r2SCAN meta-GGA predicts that LaAg2O4 (I41/a) (+1.5% biaxial strain in the (001) plane) has an εzz (z normal to the (001) plane) of -1.160 %.